Computed values

Within DFT-PBEsol, Zr5As3O in P63/mcm is found to have a bulk modulus B of 160 GPa.

Pb11In6SnTe12I6 in Cm was studied in r2SCAN+rVV10, where its bulk modulus B equals 24 GPa.

Cs4Zr9N12 in P-3 was studied in r2SCAN+rVV10, where its bulk modulus B equals 20 GPa.

Sc5GeNb18S36 in P312 was studied in DFT-r2SCAN, where its bulk modulus B equals 88 GPa.

Within DFT-r2SCAN, AgMg2GaS4 in I-42m is found to have a bulk modulus B of 63 GPa.

BaAlSiO4F in P21/c was studied in DFT-r2SCAN, where its bulk modulus B equals 66 GPa.

Within DFT-r2SCAN, SrGe6N8 in Imm2 is found to have a bulk modulus B of 119 GPa.

Within DFT-r2SCAN, Ni8OSe15 in P1 is found to have a bulk modulus B of 76 GPa.